Calculated properties

## cuprostibite (Cu$_{2}$Sb), Pb incorporated on the Sb sublattice (PbSb), 25% Pb
r²SCAN+SOC results
D(E) averaged from about 0.4 eV below to about 0.4 eV above E$_{F}$: 0.297 states/eV per atom

## RuCo2PtAl4 [Cmmm], neutral Al-on-Pt antisite, under -1.5% of biaxial strain in the (001) plane ({100} on the underlying tetragonal axes), 32-atom cell
LDA results
D(E) averaged from about 0.4 eV below to about 0.4 eV above E$_{F}$: 0.407 states/eV per atom

## hcp Pt [P63/mmc]
GGA-PBEsol results
remark: doubtful
D(E) averaged from about 0.4 eV below to about 0.4 eV above E$_{F}$: 1.612 states/eV per atom

## Al$_{6}$Pt$_{3}$Ir [P3m1, no. 156], neutral Pt vacancy defect (VPt) (site 2 of 3), 30-atom cell
GGA-PBE results
D(E) averaged from about 0.4 eV below to about 0.4 eV above E$_{F}$: 0.264 states/eV per atom